Calculated properties

compound & case & functional & remark & result \\
\hline
the aqueous cleavage of the Si-N bond of Si(SiH3)2(NH2)-NHSiH3 (a cluster model of silicon-rich nitride) by HF & 3 further explicit waters, etchant at 1 mol/L, an alternative to the lowest path found, associative path & ωB97M-V/C-PCM//B3LYP-D4 & this method missed its lab check; rough, as a constrained structure stands in for a saddle; ωB97M-V's Si-N barriers are far below those from measured etch rates & Gibbs energy barrier at 25 °C (largest rise from the reactants or any minimum reached first) 81.4 kJ/mol \\
cleavage of the Al–Sb bond by HCl in water for the AlCl2(H2O)-SbH2 cluster model of AlSb & 3 additional explicit water molecules, 1 M preassociated etchant, direct pathway without adduct formation & ωB97M-V/C-PCM//B3LYP-D4 & this method missed its lab check; the metal has fewer neighbors than in many solids, so may react far more easily than its film; the metal may hold too few waters; ωB97M-V's barriers on metals are below measured ones & Gibbs energy barrier at 25 °C (largest rise from the reactants or any minimum reached first) 57.9 kJ/mol; log10 of the Eyring rate per bond in s⁻¹ (25 °C, 1 mol/L of preassociated etchant) 2.7 \\
Ge-Si bond oxidation in an aqueous medium with H$_2$SO$_5$ as the oxidizing agent (SiGe represented by a GeH(OH)$_2$-SiH$_3$ cluster) & multi-step oxidation pathway, 3 extra explicit waters, 1 mol L⁻¹ pre-associated etchant & ωB97M-V/C-PCM//B3LYP-D4 & this method missed its lab check; ωB97M-V's barriers for Ge and SiGe are far above those from measured etch rates & Gibbs energy barrier at 25 °C (largest rise from the reactants or any minimum reached first) 79.0 kJ/mol; log10 of the Eyring rate per bond in s⁻¹ (25 °C, 1 mol/L of preassociated etchant) -1.0 \\
aqueous cleavage of the Si-O bond of Si(OSiH3)2(O⁻)-OSiH3 (a cluster model of SiO2 in an alkali) by HF with H3O⁺ & 1 M pre-complexed etchant, +3 explicit H2O, associative route & ωB97M-V/SMD//B3LYP-D4 & this method missed its lab check & Gibbs energy barrier at 25 °C (largest rise from the reactants or any minimum reached first) 36.8 kJ/mol; log10 of the Eyring rate per bond in s⁻¹ (25 °C, 1 mol/L of preassociated etchant) 6.3 \\
HF-mediated Si–N bond cleavage in the Si(NH$_2$)$_2$(OH)-NHSiH$_3$ cluster model of SiN_x in water & no additional explicit waters, 1 M etchant, associative pathway & DLPNO-CCSD(T)/CBS//B3LYP-D4 plus ωB97M-V/SMD solvation & this method missed its lab check; probably overstates the barrier, as another protonated group would leave first; ωB97M-V's Si-N barriers are far below those from measured etch rates & Gibbs energy barrier at 25 °C (largest rise from the reactants or any minimum reached first) 118.7 kJ/mol; log10 of the Eyring rate per bond in s⁻¹ (25 °C, 1 mol/L of etchant) -8.0 \\
the aqueous cleavage of the Sn-O bond of SnF3-OSn(OH)3 (a cluster model of SnO2) by HF with H3O⁺ & 3 further explicit waters, etchant at 1 mol/L, its parts already together, a path on which the metal first binds the new group & ωB97M-V/C-PCM//B3LYP-D4 & this method missed its lab check; the metal has fewer neighbors than in many solids, so may react far more easily than its film; the metal may hold too few waters; ωB97M-V's barriers on metals are below measured ones; forms with a further bridge, which can be much lower, were left out & Gibbs energy barrier at 25 °C (largest rise from the reactants or any minimum reached first) 49.2 kJ/mol; log10 of the Eyring rate per bond in s⁻¹ (25 °C, 1 mol/L of preassociated etchant) 4.2 \\
Ge-Ge bond cleavage in Ge(GeH$_3$)(OH)$_2$-GeH$_3$ (a cluster model of germanium) by HF$_2$⁻ in aqueous solution & plus 3 explicit H2O, etchant conc. 1 M, proceeding associatively & ωB97M-V/SMD//B3LYP-D4 & this method missed its lab check; ωB97M-V's barriers for Ge and SiGe are far above those from measured etch rates & Gibbs energy barrier at 25 °C (largest rise from the reactants or any minimum reached first) 111.0 kJ/mol; log10 of the Eyring rate per bond in s⁻¹ (25 °C, 1 mol/L of etchant) -6.7; log10 of the second-order Eyring rate constant per bond in L mol⁻¹ s⁻¹ (25 °C, dilute limit) -6.7 \\
Si-Si bond oxidation in an aqueous medium with HO$_2$⁻ as the oxidant (silicon represented by a SiH(SiH$_3$)F-SiH$_3$ cluster) & with 3 more explicit water molecules and 1 mol dm⁻³ etchant, oxidation in more than one step, not the most favourable route found & PBE0-D3(BJ)/SMD//B3LYP-D4 & this method missed its lab check; rough, as a constrained structure stands in for a saddle & Gibbs energy barrier at 25 °C (largest rise from the reactants or any minimum reached first) 32.9 kJ/mol \\
rupture of the Mo–N linkage of MoO$_2$(OH)-NHMoO$_2$OH, a molecular model of the oxidised molybdenum nitride surface, by the F⁻ anion in aqueous medium & with 3 extra explicit water molecules and 1 M etchant, route where the new group first attaches to the metal & PBE0-D3(BJ)/SMD//B3LYP-D4 & this method missed its lab check; the metal has fewer neighbors than in many solids, so may react far more easily than its film; the metal may hold too few waters; ωB97M-V's barriers on metals are below measured ones; forms with a further bridge, which can be much lower, were left out & Gibbs energy barrier at 25 °C (largest rise from the reactants or any minimum reached first) 8.4 kJ/mol; log10 of the Eyring rate per bond in s⁻¹ (25 °C, 1 mol/L of etchant) 11.3 \\
aqueous cleavage of the Si-N bond of SiCl(OH)2-NHSiH3 (a cluster model of nitride with leftover Cl) by H2PO4⁻ & plus 3 explicit H2O, etchant conc. 1 M, proceeding associatively & PBE0-D3(BJ)/SMD//B3LYP-D4 & this method missed its lab check; ωB97M-V's Si-N barriers are far below those from measured etch rates & Gibbs energy barrier at 25 °C (largest rise from the reactants or any minimum reached first) 21.0 kJ/mol; log10 of the Eyring rate per bond in s⁻¹ (25 °C, 1 mol/L of etchant) 9.1 \\
the aqueous cleavage of the Si-O bond of Si(CH2Cl)(CH3)2-OSiH3 (a cluster model of a silylated oxide or low-k film) by F⁻ & 3 further explicit waters, etchant at 1 mol/L, associative path & LC-ωPBE-D3(BJ)/SMD//B3LYP-D4 & this method missed its lab check & Gibbs energy barrier at 25 °C (largest rise from the reactants or any minimum reached first) 93.8 kJ/mol; log10 of the Eyring rate per bond in s⁻¹ (25 °C, 1 mol/L of etchant) -3.6 \\
rupture of the Si–N linkage upon H$_2$F$_3$⁻ attack on Si(OH)$_2$F–NHSiH$_3$ (a molecular model of silicon nitride) in aqueous media & 3 additional explicit waters, etchant concentration 1 mol/L, associative mechanism, alternative to the lowest-energy path located & PBE0-D3(BJ)/SMD//B3LYP-D4 & this method missed its lab check; ωB97M-V's Si-N barriers are far below those from measured etch rates & Gibbs energy barrier at 25 °C (largest rise from the reactants or any minimum reached first) 46.2 kJ/mol \\
the aqueous cleavage of the Si-O bond of Si(CH3)2(OH)-OH (a cluster model of a low-k organosilicate) by water & 3 further explicit waters, in pure water, associative path & DLPNO-CCSD(T)/CBS//B3LYP-D4 plus ωB97M-V/SMD solvation & this method missed its lab check & Gibbs energy barrier at 25 °C (largest rise from the reactants or any minimum reached first) 146.9 kJ/mol; log10 of the Eyring rate per bond in s⁻¹ (25 °C, in pure water) -12.9 \\
aqueous cleavage of the Si-C bond of SiF$_3$-CH$_2$F (a cluster model of a low-k film, as made or after a plasma) by HF$_2$⁻ & plus 3 explicit H2O, etchant conc. 1 M, proceeding associatively & LC-ωPBE-D3(BJ)/SMD//B3LYP-D4 & this method missed its lab check & Gibbs energy barrier at 25 °C (largest rise from the reactants or any minimum reached first) 101.6 kJ/mol; log10 of the Eyring rate per bond in s⁻¹ (25 °C, 1 mol/L of etchant) -5.0 \\
the aqueous cleavage of the Ge-H bond of Ge(GeH3)3-H (a cluster model of germanium) by OH⁻ with N(CH3)4⁺ & 3 further explicit waters, etchant at 1 mol/L, its parts already together, an alternative to the lowest path found, direct path with no adduct & ωB97M-V/C-PCM//B3LYP-D4 & this method missed its lab check; ωB97M-V's barriers for Ge and SiGe are far above those from measured etch rates & Gibbs energy barrier at 25 °C (largest rise from the reactants or any minimum reached first) 122.6 kJ/mol \\
aqueous Si(OSiH$_3$)(OH)$_2$-OH + H$_2$PO$_4$⁻ reaction (Si–O cleavage, SiO$_2$ cluster model) & 3 additional explicit waters, etchant concentration 1 mol/L, associative mechanism, alternative to the lowest-energy path located & ωB97M-V/C-PCM//B3LYP-D4 & this method missed its lab check & Gibbs energy barrier at 25 °C (largest rise from the reactants or any minimum reached first) 40.6 kJ/mol \\